{"formula": "aqueous species Ce(NH3)(OH)(H2O)7³⁺", "case": "capped square antiprismatic, singlet", "xc": "B3LYP-D4/C-PCM with no outer waters", "O-H bond length of the most positive H [Å]": 0.971, "zero-point energy [kJ/mol]": 574.8, "coordination number of Ce": 9}
{"formula": "[Hf(NO2)(OH)3(H2O)2](aq)", "case": "distorted octahedral, singlet, ligand bound by 1 O; ligand, in any protonation state: nitrite", "xc": "B3LYP-D4/C-PCM with no outer waters", "O-H bond length of the most positive H [Å]": 0.971, "zero-point energy [kJ/mol]": 246.8, "coordination number of Hf": 6}